Formula & Case & Theory & Remark & Barrier to reach the tetragonal phase [meV per formula unit] \\
\hline
polar orthorhombic HfO2 whose cation sites are 6.25% Al and 6.25% Y, with 3.12% of the O sites vacant to compensate & zero stress, single Hf28Al2Y2O62 SQS, homogeneous polarization switching via the tetragonal phase & r2SCAN+rVV10 & not checked against measurements; the polar phase is strongly distorted; the tetragonal structure is distorted; the reversed state isn't stable & 10.3 \\
polar orthorhombic (Pca21) ZrO2 with La on 12.5% of the cation sites and compensating vacancies on 3.12% of the O sites & stress-free, one quasi-random Zr28La4O62 cell, uniform polarization reversal through the tetragonal structure & HSE06 on r2SCAN+rVV10 geometries & not checked against measurements; the polar phase is strongly distorted; the tetragonal structure is distorted; the reversed state isn't stable & 7.9 \\
polar orthorhombic (Pca21) ZrO2 with Lu on 18.8% of the cation sites and compensating vacancies on 4.69% of the O sites & zero stress, single Zr26Lu6O61 SQS, homogeneous polarization switching via the tetragonal phase & r2SCAN+rVV10 & not checked against measurements; the polar phase is strongly distorted; the reversed state isn't stable & 3.6 \\
polar orthorhombic ZrO2 whose cation sites are 6.25% Al and 6.25% Y, with 3.12% of the O sites vacant to compensate & zero stress, single Zr28Al2Y2O62 SQS, homogeneous polarization switching via the tetragonal phase & HSE06 on r2SCAN+rVV10 geometries & not checked against measurements; a more distorted form of the stress-free polar phase is lower; the tetragonal structure is distorted; the reversed state isn't stable & 12.9 \\
polar orthorhombic (Pca21) ZrO2 with Ba on 3.12% of the cation sites and compensating vacancies on 1.56% of the O sites & Zr31BaO63 SQS (one configuration), (111) film strained biaxially by +2%, collective polarization reversal, o-t-o path & HSE06 on r2SCAN+rVV10 geometries & not checked against measurements; the reversed state isn't stable & 21.7 \\
polar orthorhombic (Pca21) HfO2 with Ca on 9.38% of the cation sites and compensating vacancies on 4.69% of the O sites & zero stress, single Hf29Ca3O61 SQS, homogeneous polarization switching via the tetragonal phase & HSE06 on r2SCAN+rVV10 geometries & not checked against measurements; the polar phase is strongly distorted; a more distorted form of the stress-free polar phase is lower; the tetragonal structure is distorted; the reversed state isn't stable & 8.2 \\
polar orthorhombic (Pca21) Hf0.5Zr0.5O2 with Nd on 18.8% of the cation sites and compensating vacancies on 4.69% of the O sites & zero stress, single Hf13Zr13Nd6O61 SQS, homogeneous polarization switching via the tetragonal phase & r2SCAN+rVV10 & not checked against measurements; the polar phase is strongly distorted; the tetragonal structure is distorted; the reversed state isn't stable & 6.0 \\
polar orthorhombic (Pca21) HfO2 with Cd on 9.38% of the cation sites and compensating vacancies on 4.69% of the O sites & zero stress, single Hf29Cd3O61 SQS, homogeneous polarization switching via the tetragonal phase & r2SCAN+rVV10 & not checked against measurements; the tetragonal structure is distorted; the reversed state isn't stable & 25.9 \\
polar orthorhombic Hf0.5Zr0.5O2 whose cation sites are 12.5% Al and 6.25% Ti, with 3.12% of the O sites vacant to compensate & zero stress, single Hf13Zr13Al4Ti2O62 SQS, homogeneous polarization switching via the tetragonal phase & r2SCAN+rVV10 & not checked against measurements; a more distorted form of the stress-free polar phase is lower; the tetragonal structure is distorted; the reversed state isn't stable & 22.5 \\
polar orthorhombic (Pca21) ZrO2 with Sn on 3.12% of the cation sites and uncompensated vacancies on 3.12% of the O sites & stress-free, one quasi-random Zr31SnO62 cell, uniform polarization reversal through the tetragonal structure & HSE06 on r2SCAN+rVV10 geometries & not checked against measurements; the reversed state isn't stable & 24.0 \\
polar orthorhombic (Pca21) Hf0.5Zr0.5O2 with Yb on 18.8% of the cation sites and compensating vacancies on 4.69% of the O sites & stress-free, one quasi-random Hf13Zr13Yb6O61 cell, uniform polarization reversal through the tetragonal structure & HSE06 on r2SCAN+rVV10 geometries & not checked against measurements; the polar phase is strongly distorted; the tetragonal structure is distorted; the reversed state isn't stable & 15.0 \\
polar orthorhombic (Pca21) HfO2 with Sm on 12.5% of the cation sites and compensating vacancies on 3.12% of the O sites & zero stress, single Hf28Sm4O62 SQS, homogeneous polarization switching via the tetragonal phase & r2SCAN+rVV10 & not checked against measurements; the tetragonal structure is distorted; the reversed state isn't stable & 53.7 \\
polar orthorhombic (Pca21) HfO2 with Al on 12.5% of the cation sites and compensating vacancies on 3.12% of the O sites & zero stress, single Hf28Al4O62 SQS, homogeneous polarization switching via the tetragonal phase & r2SCAN+rVV10 & not checked against measurements; a more distorted form of the stress-free polar phase is lower; the tetragonal structure is distorted; the reversed state isn't stable & 16.1 \\
polar orthorhombic (Pca21) Hf0.5Zr0.5O2 with Er on 18.8% of the cation sites and compensating vacancies on 4.69% of the O sites & zero stress, single Hf13Zr13Er6O61 SQS, homogeneous polarization switching via the tetragonal phase & HSE06 on r2SCAN+rVV10 geometries & not checked against measurements; the polar phase is strongly distorted; a more distorted form of the stress-free polar phase is lower; the tetragonal structure is distorted; the reversed state isn't stable & 4.4 \\
polar orthorhombic (Pca21) ZrO2 with Al on 6.25% of the cation sites and compensating vacancies on 1.56% of the O sites & zero stress, single Zr30Al2O63 SQS, homogeneous polarization switching via the tetragonal phase & r2SCAN+rVV10 & not checked against measurements; the reversed state isn't stable & 10.9 \\
polar orthorhombic (Pca21) ZrO2 with Y on 6.25% of the cation sites, Sc on 6.25% of the cation sites and compensating vacancies on 3.12% of the O sites & stress-free, one quasi-random Zr28Y2Sc2O62 cell, uniform polarization reversal through the tetragonal structure & HSE06 on r2SCAN+rVV10 geometries & not checked against measurements; a more distorted form of the stress-free polar phase is lower; the tetragonal structure is distorted; the reversed state isn't stable & 22.0 \\